{"formula": "bare m-HfO₂(001) surface", "case": "surface Hf atom (bonded to 6 O and H; 1.0 Å below the adsorbate-free surface's top heavy atom) beside reacted SiHMe3 (split into C3H9Si (on Hf and O) and H (on Hf)), coverage 0.95 per nm²", "xc": "r2SCAN ΔSCF on r2SCAN+rVV10 geometries", "remark": "its lab check passed, but had no case like this; the surface is metastable, as it has a lower form; other products may be lower; less sure for a transition metal in a compound", "Hf 4f7/2 core-level shift with respect to the substrate line [eV]": -0.25, "Hf 4f7/2 initial-state shift vs. the substrate line [eV]": -0.32, "final-state (screening) contribution to the Hf 4f7/2 binding energy shift from the substrate line [eV]": 0.07}